First-principles data

Q: What does PBEsol on HSE06 geometries give for a Ga_Si-B_C pair in 4H-silicon carbide (4H polytype, charge -1, spin 1/2, on the hexagonal site of Si and the quasi-cubic site of C, about Cs symmetry, nucleus: C with 4 Si at 1.88 to 1.90 Å, 2.99 Å from the atom with the most spin)?
A: The A_iso(¹³C) is 10.0 MHz, the b(¹³C) (where A∥ = a + 2b) is 3.71 MHz and the net unpaired spin inside the atomic Voronoi polyhedron is 0.036 electrons.